First-principles data

gaseous Fe(dmbd)(CO)3⁺, doublet, cation of: tricarbonyl(2,3-dimethylbutadiene)iron by ωB97M-V//ωB97X-D3(BJ) => ΔE_elec (quartet − doublet) 0.47 eV